Formula	Symmetry	System	Theory	Remark	Result
Nb4C3N	Fmm2	-	HSE06	-	cell volume per atom 11.2 Å3/atom
AgNi2Ta	#123	-	HSE06	-	lowest optical-branch frequency at the BZ center (negative for an imaginary mode) 94.67 cm^-1
Ag2AuMg3	#123	-	EAM (force field)	-	stiffness matrix element C11 71.29 GPa; stiffness matrix element C12 87.41 GPa; stiffness matrix element C13 76.94 GPa; stiffness matrix element C33 86.65 GPa; stiffness matrix element C44 47.93 GPa
Ba4N2HI	#166	under uniaxial strain of +1.5% in the [0001] direction	PBEsol	doubtful	mean clamped-ion dielectric constant 6.564; zero-frequency electronic refractive index (directional average) 2.562
CrC4	#58	with the lattice vectors of CrB4	PBEsol	-	average DOS within approximately ±0.4 eV of the Fermi level 0.399 states/eV per atom; frequency of the highest optical mode at Γ in the computed cell 1433 cm^-1
V2B	I4/mcm	-	PBEsol	-	cell volume per atom 10.2 Å3/atom
LiBaAs	P63/mmc	-	r2SCAN	-	cell volume per atom 27.3 Å3/atom
AlYLaZn	#216	-	MS1	-	E_f -0.37 eV atom⁻¹